Computed values

Cs6AgAuSe2 (space group P-6m2) was studied in AM05, where its CBM effective mass equals 0.56 m_e.
triclinic Br4 C4 S3 (space group P-1, No. 2) (+0.75% isotropic strain within the (010) plane) was studied in r2SCAN+D3(BJ), where its CBM effective mass equals 1.53 m_e.
tetragonal As1 Br1 H4 (space group P4/nmm, No. 129) was studied in rev-vdW-DF2, where its CBM effective mass equals 0.73 m_e.
delafossite CuGaO₂ (+1.5% axial strain along [11-20] at fixed cross-section) was studied in DFT (PBEsol), where its CBM effective mass equals 0.46 m_e.